Calculated properties

| Crystal | Functional | Remark | Reaction energy (each species adsorbed separately) [eV] |
|---|---|---|---|
| elementary step *TiBr → *Ti + *Br on the Al-terminated (110) surface of Al3Ti | RPBE//rev-vdW-DF2 | this method puts whole depositions too far uphill; the program warned about an electronic state | 1.00 |